Q: What does WC give for Sc3B2Al3N8 (Pm, No. 6)?
A: The electron effective mass is 0.45 m_e.

Q: What does DFT-PBEsol give for CdZnGe2O6 (R3, No. 146)?
A: The electron effective mass is 0.18 m_e.

Q: What does DFT (LDA) give for HfZrSiGeO8 (P2, No. 3)?
A: The electron effective mass is 0.67 m_e.

Q: What does DFT-PBE give for ScInN2 (Pmmn, No. 59)?
A: The electron effective mass is 0.23 m_e.

Task: estimate the DFT-PBE result for Na3PSe4 (P-421c).
Answer: electron effective mass 0.55 m_e

Task: estimate the r²SCAN+D3(BJ) result for ZnScGaO4 (Imma, No. 74).
Answer: electron effective mass 0.31 m_e

Q: What does PBE+D3(BJ) give for a two-dimensional crystal of In4TeSe2S (Pm, No. 6) (2-layer slab)?
A: The electron effective mass is 0.17 m_e.

Q: What does PBE+D3(BJ) give for Ge4SnSiN8 (Pm, No. 6)?
A: The electron effective mass is 0.26 m_e.